Te₂Se (R3m) (-2.4% equibiaxial strain in (0001)) was studied in rev-vdW-DF2, where its average volume per atom equals 29.8 A^3/atom. InAg₂SnBi (C2/m) was studied in r2SCAN meta-GGA, where its E_f equals 0.08 eV atom⁻¹.